Simulation summary

When a V_Hg⁰ center in CeHgO₃ (space group No. 155) (30-atom cell, from the pure elements) is calculated with LDA, the defect formation enthalpy ΔHf is 3.12 eV. When a V_S⁰ center (next to 3 Be and 1 Mg) in MgBeZn₂S₄ (space group No. 160) (32-atom cell, from the pure elements) is calculated with PBEsol, the defect formation enthalpy ΔHf is 4.62 eV. We ran PET-OMat-S (machine-learned potential) on a V_S⁰ center (site 4 of 4) in ZnS (space group No. 160) (32-atom cell, Zn-rich) and found that its defect formation enthalpy ΔHf is 2.00 eV. We ran LDA on a neutral Si-on-Ti antisite in TiSi (space group Cmmm) (32-atom cell, Si-rich) (remark: doubtful: it includes the strain energy of another functional's geometry) and found that its defect formation enthalpy ΔHf is 0.24 eV. When a Ti_Sr⁰ center in ordered Sr₀.₅Ca₀.₅TiO₃ (space group No. 121) (40-atom cell, from the pure elements) is calculated with PBE (remark: doubtful: it includes the strain energy of another functional's geometry), the defect formation enthalpy ΔHf is 3.28 eV. When a V_Zn⁰ center in Mg₂ZnO₃ (space group No. 164) (24-atom cell, from the pure elements) is calculated with PBEsol, the defect formation enthalpy ΔHf is 5.47 eV. We ran PBEsol on a Nᵢ⁰ center in hcp Cu (36-atom cell, from the pure elements) (remark: doubtful) and found that its defect formation enthalpy ΔHf is 1.52 eV. When a V_O⁰ center (site 4 of 4) in Ca₃ZnCu₂O₆ (space group No. 10) (24-atom cell, from the pure elements) is calculated with r2SCAN, the defect formation enthalpy ΔHf is 2.73 eV. When a neutral Se-on-Te antisite in Sn3Se2Te (space group Immm) (30-atom cell, from the pure elements) is calculated with rSCAN (remark: doubtful: it includes the strain energy of another functional's geometry), the defect formation enthalpy ΔHf is -0.38 eV. We ran LDA on a neutral Ge-on-Si antisite in Mg4SiGe (space group P4/mmm) (24-atom cell, from the pure elements) and found that its defect formation enthalpy ΔHf is -0.49 eV. We ran PET-OMAD-S (machine-learned potential) on a Geᵢ⁰ center in ordered Sn₀.₁₂₅Ge₀.₈₇₅S₀.₁₂₅Se₀.₈₇₅ (space group No. 6) (32-atom cell, from the pure elements) (remark: doubtful: it includes the strain energy of another functional's geometry) and found that its defect formation enthalpy ΔHf is 1.28 eV. When a V_Hf⁰ center in HfTiCO (space group No. 160) (28-atom cell, from the pure elements) is calculated with rSCAN (remark: doubtful: it includes the strain energy of another functional's geometry), the defect formation enthalpy ΔHf is 2.51 eV.